Computed values

Within r²SCAN, (100) cleavage through a layer of substitutional Si on N sites in cubic titanium mononitride (TiN) in Fm-3m (2.79 Si per nm² or 1 per 4 primitive cells of the plane, neutral cell, cut between atomic planes 2.12 Å apart, with Ti and N outermost on both sides) is found to have a rigid separation energy (at a rigid opening of 0.25 Å) of 0.391 J/m², a rigid separation energy (at a rigid opening of 0.38 Å) of 0.726 J/m², a rigid separation energy (at a rigid opening of 0.45 Å) of 0.910 J/m², a rigid separation energy (at a rigid opening of 0.65 Å) of 1.397 J/m², a rigid separation energy (at a rigid opening of 0.9 Å) of 1.867 J/m² and a rigid separation energy (at a rigid opening of 1.4 Å) of 2.404 J/m².
Cleavage through a sheet of Sn on Ru sites in the (0001) plane of Ru in P63/mmc (3.95 Sn per nm² or 1 per 4 primitive cells of the plane, neutral cell, cut between atomic planes 2.13 Å apart) was studied in r²SCAN (remark: r2SCAN probably overstates the clean faces' magnetism), where its rigid separation energy (at a rigid opening of 2.2 Å) equals 4.300 J/m² and its rigid separation energy (rigidly separated, far apart) equals 4.679 J/m².
Cleavage on the (111) plane of SrO in Fm-3m (cut between atomic planes 1.49 Å apart, with Sr outermost on one side and O on the other) was studied in r²SCAN, where its rigid separation energy (at a rigid opening of 0.15 Å) equals 0.097 J/m², its rigid separation energy (at a rigid opening of 0.3 Å) equals 0.366 J/m², its rigid separation energy (at a rigid opening of 0.45 Å) equals 0.773 J/m², its rigid separation energy (at a rigid opening of 0.6 Å) equals 1.282 J/m², its rigid separation energy (at a rigid opening of 0.8 Å) equals 2.063 J/m² and its rigid separation energy (at a rigid opening of 0.98 Å) equals 2.815 J/m².
Cleavage through a sheet of Nb on Ir sites in the (111) plane of Ir in Fm-3m (3.91 Nb per nm² or 1 per 4 primitive cells of the plane, neutral cell, cut between atomic planes 2.22 Å apart) was studied in r²SCAN, where its rigid separation energy (rigidly separated, far apart) equals 5.357 J/m².
Within r²SCAN, decohesion between adjacent (11-20) planes in hexagonal molybdenum monophosphide (MoP) in P-6m2 (WC-type structure, cut between atomic planes 1.62 Å apart, with Mo and P outermost on both sides) (remark: r2SCAN probably overstates the clean faces' magnetism) is found to have a rigid separation energy (at a rigid opening of 1.4 Å) of 4.330 J/m², a rigid separation energy (at a rigid opening of 1.9 Å) of 4.978 J/m², a rigid separation energy (at a rigid opening of 2.6 Å) of 5.388 J/m², a rigid separation energy (at a rigid opening of 3.6 Å) of 5.591 J/m² and a rigid separation energy (rigidly separated, far apart) of 5.664 J/m².
Within r²SCAN, cleavage on the (010) plane of Ga2O3 in C2/m (β-gallia-type structure, axes b < c < a, β = 104°, cut between atomic planes 1.52 Å apart, with Ga and O outermost on both sides) is found to have a rigid separation energy (at a rigid opening of 0.15 Å) of 0.200 J/m², a rigid separation energy (at a rigid opening of 0.3 Å) of 0.665 J/m², a rigid separation energy (at a rigid opening of 0.45 Å) of 1.237 J/m², a rigid separation energy (at a rigid opening of 0.6 Å) of 1.820 J/m², a rigid separation energy (at a rigid opening of 0.8 Å) of 2.530 J/m² and a rigid separation energy (at a rigid opening of 1.05 Å) of 3.249 J/m².
Within r²SCAN, cleavage through a sheet of Ni on Cu sites in the (100) plane of Cu in Fm-3m (3.92 Ni per nm² or 1 per 4 primitive cells of the plane, neutral cell, cut between atomic planes 1.79 Å apart) is found to have a rigid separation energy (at a rigid opening of 0.25 Å) of 0.283 J/m², a rigid separation energy (at a rigid opening of 0.45 Å) of 0.731 J/m², a rigid separation energy (at a rigid opening of 0.57 Å) of 1.031 J/m², a rigid separation energy (at a rigid opening of 0.65 Å) of 1.232 J/m², a rigid separation energy (at a rigid opening of 0.9 Å) of 1.827 J/m² and a rigid separation energy (at a rigid opening of 1.4 Å) of 2.718 J/m².
(111) cleavage through a layer of substitutional Hf on Co sites in cubic cobalt disilicide (CoSi2) in Fm-3m (fluorite-type structure, 2.05 Hf per nm² or 1 per 4 primitive cells of the plane, neutral cell, cut between atomic planes 1.53 Å apart, with Si outermost on both sides) was studied in r²SCAN, where its rigid separation energy (rigidly separated, far apart) equals 3.208 J/m².
Within r²SCAN, decohesion between adjacent (11-20) planes in hexagonal zirconium (Zr) in P63/mmc (cut between atomic planes 1.62 Å apart) (remark: r2SCAN probably overstates the clean faces' magnetism) is found to have a rigid separation energy (at a rigid opening of 1.4 Å) of 1.956 J/m², a rigid separation energy (at a rigid opening of 1.9 Å) of 2.581 J/m², a rigid separation energy (at a rigid opening of 2.6 Å) of 3.147 J/m², a rigid separation energy (at a rigid opening of 3.6 Å) of 3.539 J/m² and a rigid separation energy (rigidly separated, far apart) of 3.742 J/m².
Decohesion between adjacent (0001) planes in trigonal tin(IV) sulfide (SnS2) in P-3m1 (1T polytype, cut between atomic planes 3.03 Å apart, with S outermost on both sides) was studied in r2SCAN+rVV10, where its rigid separation energy (at a rigid opening of 1.05 Å) equals 0.107 J/m², its rigid separation energy (at a rigid opening of 1.4 Å) equals 0.143 J/m², its rigid separation energy (at a rigid opening of 1.9 Å) equals 0.182 J/m², its rigid separation energy (at a rigid opening of 2.6 Å) equals 0.216 J/m², its rigid separation energy (at a rigid opening of 3.6 Å) equals 0.242 J/m² and its rigid separation energy (rigidly separated, far apart) equals 0.280 J/m².
Within r²SCAN, decohesion between adjacent (110) planes in orthorhombic titanium monosilicide (TiSi) in Pnma (FeB-type structure, axes b < c < a, cut between atomic planes 0.47 Å apart, with Ti outermost on both sides) is found to have a rigid separation energy (at a rigid opening of 1.05 Å) of 2.527 J/m², a rigid separation energy (at a rigid opening of 1.4 Å) of 3.096 J/m², a rigid separation energy (at a rigid opening of 1.9 Å) of 3.583 J/m², a rigid separation energy (at a rigid opening of 2.6 Å) of 3.948 J/m², a rigid separation energy (at a rigid opening of 3.6 Å) of 4.174 J/m² and a rigid separation energy (rigidly separated, far apart) of 4.276 J/m².
Decohesion between adjacent (101) planes in tetragonal tantalum trialuminide (TaAl3) in I4/mmm (D022 structure, cut between atomic planes 0.87 Å apart, with Al outermost on both sides) was studied in r²SCAN (remark: r2SCAN probably overstates the clean faces' magnetism), where its rigid separation energy (at a rigid opening of 0.15 Å) equals 0.109 J/m², its rigid separation energy (at a rigid opening of 0.3 Å) equals 0.381 J/m², its rigid separation energy (at a rigid opening of 0.45 Å) equals 0.752 J/m², its rigid separation energy (at a rigid opening of 0.6 Å) equals 1.166 J/m², its rigid separation energy (at a rigid opening of 0.64 Å) equals 1.280 J/m² and its rigid separation energy (at a rigid opening of 0.8 Å) equals 1.731 J/m².
(10-10) cleavage through a layer of substitutional Fe on Al sites in hexagonal aluminium nitride (AlN) in P63mc (wurtzite structure, 1.62 Fe per nm² or 1 per 4 primitive cells of the plane, neutral cell, cut between atomic planes 1.79 Å apart, with Al and N outermost on both sides) was studied in r²SCAN, where its rigid separation energy (rigidly separated, far apart) equals 5.773 J/m².
Within r²SCAN, cleavage on the (111) plane of Nb in Im-3m (cut between atomic planes 0.95 Å apart) (remark: r2SCAN probably overstates the clean faces' magnetism) is found to have a rigid separation energy (at a rigid opening of 0.15 Å) of 0.078 J/m², a rigid separation energy (at a rigid opening of 0.3 Å) of 0.286 J/m², a rigid separation energy (at a rigid opening of 0.45 Å) of 0.599 J/m², a rigid separation energy (at a rigid opening of 0.6 Å) of 0.985 J/m², a rigid separation energy (at a rigid opening of 0.8 Å) of 1.565 J/m² and a rigid separation energy (at a rigid opening of 0.87 Å) of 1.775 J/m².
Cleavage on the (10-10) plane of HfSe2 in P-3m1 (1T polytype, cut between atomic planes 1.08 Å apart, with Se outermost on both sides) was studied in r2SCAN+rVV10, where its rigid separation energy (at a rigid opening of 0.15 Å) equals 0.061 J/m², its rigid separation energy (at a rigid opening of 0.3 Å) equals 0.208 J/m², its rigid separation energy (at a rigid opening of 0.45 Å) equals 0.399 J/m², its rigid separation energy (at a rigid opening of 0.56 Å) equals 0.550 J/m², its rigid separation energy (at a rigid opening of 0.6 Å) equals 0.605 J/m² and its rigid separation energy (at a rigid opening of 0.8 Å) equals 0.872 J/m².
Decohesion between adjacent (010) planes in monoclinic zirconium oxide (ZrO2) in P21/c (baddeleyite structure, axes a < b < c, β = 99°, cut between atomic planes 0.08 Å apart, with O outermost on both sides) was studied in r²SCAN, where its rigid separation energy (at a rigid opening of 1.05 Å) equals 3.541 J/m², its rigid separation energy (at a rigid opening of 1.4 Å) equals 4.437 J/m², its rigid separation energy (at a rigid opening of 1.9 Å) equals 5.163 J/m², its rigid separation energy (at a rigid opening of 2.6 Å) equals 5.591 J/m², its rigid separation energy (at a rigid opening of 3.6 Å) equals 5.777 J/m² and its rigid separation energy (rigidly separated, far apart) equals 5.831 J/m².